crystal & space group & method & result & expt. \\
\hline
LuBiO4 (lutetium bismuth oxide) & P42_12, no. 90 & B3LYP & computed minimum direct energy gap 2.42 eV; crystallographic density D_x 9.54 g/cm³ & - \\
Tl2GeSe3 & P-1, no. 2 & HSE06 & computed minimum direct energy gap 1.96 eV; computed E_g^SOC 1.70 eV & band gap = 1.7 eV (triclinic) \\
cesium chlorochromate & P2_1/c, no. 14 & HSE06 & computed minimum direct energy gap 4.41 eV & - \\
SrPbCl2F2 & P4mm & HSE06 & computed minimum direct energy gap 5.30 eV; computed E_g^SOC 4.77 eV; crystallographic density D_x 5.49 g/cm³; formation energy with respect to competing phases 26 meV atom⁻¹ & - \\